## monoclinic hafnium dioxide, Si_Hf–W_Hf center, charge -2, spin 1, about C1 symmetry, nucleus: O with 1 Si at 1.70 Å and 2 Hf at 2.13 to 2.15 Å, 4.6 Å from the atom with the most spin
HSE06 hybrid DFT results
remark: may be spin-contaminated
atomic p spin population ρp (PAW sphere): -0.035 electrons

## α-aluminium oxide (R-3c), Mg_Al–N_O center, charge 0, spin 1, about C1 symmetry, nucleus: O with 4 Al at 1.86 to 1.99 Å, 2.58 Å from the atom with the most spin
HSE06 hybrid DFT results
atomic p spin population ρp (PAW sphere): 0.045 electrons